{"compound": "4H-SiC", "space_group": "#186", "system": "vacancy–phosphorus complex (V_C–P_Si), 4H polytype, charge state +2, C_3v symmetry", "method": "RPBE at r2SCAN's lattice", "mean separation of the defect's phosphorus atom from 3 neighbouring carbon atoms [Å]": 1.822}